the gas-phase dissociative ionization e⁻ + SeMe(NHMe) → SeMe⁺ + NHMe + 2 e⁻ by CCSD(T)//ωB97X-D3(BJ) (remark: not checked against measurements) => thermochemical threshold energy at 0 K 11.11 eV
gas-phase negative ion formation via e⁻ + LaH2(OH) → LaH(OH) + H⁻ by B2GP-PLYP-D3(BJ)//ωB97X-D3(BJ) (remark: not checked against measurements) => thermochemical threshold energy at 0 K 2.23 eV
gas-phase negative ion formation via e⁻ + NHCl2 → NHCl + Cl⁻ by CCSD(T)//ωB97X-D3(BJ) (remark: not checked against measurements) => thermochemical threshold energy at 0 K -1.56 eV
the gas-phase dissociative electron attachment e⁻ + SeO2(OH)2 → SeO(OH)2 + O⁻ by CCSD(T)//ωB97X-D3(BJ) (remark: not checked against measurements) => thermochemical threshold energy at 0 K 1.19 eV
gas-phase negative ion formation via e⁻ + Te(CF3)Cl → Te(CF3) + Cl⁻ by B2GP-PLYP-D3(BJ)//ωB97X-D3(BJ) (remark: not checked against measurements) => thermochemical threshold energy at 0 K -1.02 eV
the gas-phase ion-pair formation e⁻ + SnMe2(SiH3) → SnMe2⁺ + SiH3⁻ + e⁻ by CCSD(T)//ωB97X-D3(BJ) (remark: not checked against measurements) => thermochemical threshold energy at 0 K 7.99 eV
gas-phase negative ion formation via e⁻ + PF2Br → PFBr + F⁻ by r2SCAN-D4//ωB97X-D3(BJ) (remark: not checked against measurements) => thermochemical threshold energy at 0 K 1.87 eV
gas-phase negative ion formation via e⁻ + SnH3(NH2) → SnH2(NH2) + H⁻ by PBE0-D3(BJ)//ωB97X-D3(BJ) (remark: not checked against measurements) => thermochemical threshold energy at 0 K 2.36 eV
the gas-phase dissociative ionization e⁻ + SnMe3(NMe2) → SnMe3⁺ + NMe2 + 2 e⁻ by ωB97M-V//ωB97X-D3(BJ) (remark: not checked against measurements) => thermochemical threshold energy at 0 K 9.01 eV
reaction RhHF2(g) + e⁻ → RhF2⁻(g) + H(g) by ωB97M-V//ωB97X-D3(BJ) (remark: not checked against measurements) => thermochemical threshold energy at 0 K -0.52 eV
gas-phase ion-pair formation e⁻ + (SiMe2OMe)2O → CH3Si(O)(CH3)OSi(CH3)2OCH3⁺ (rearranged) + CH3⁻ + e⁻, parent molecule: 1,3-dimethoxytetramethyldisiloxane by PBE0-D3(BJ)//ωB97X-D3(BJ) (remark: not checked against measurements) => thermochemical threshold energy at 0 K 8.78 eV
gas-phase dissociative electron attachment e⁻ + Ir(Me-amd)(C2H4)2 → Ir(Me-amd)(C2H4)⁻ + C2H4, Me-amd: N,N'-dimethylacetamidinato by ωB97M-V//ωB97X-D3(BJ) (remark: not checked against measurements) => thermochemical threshold energy at 0 K 1.08 eV